Within PBEsol, Ca2SnO4 (space group Pbam) (+3% biaxial strain in the (001) plane, other dimensions held) (remark: without LO-TO splitting) is found to have a top zone-centre optical mode of 565 1/cm.

BeHg₂Te₅Zn₂ (space group R3m, No. 160) was studied in r2SCAN+D3(BJ)-ATM, where its average electron effective mass equals 0.07 mₑ.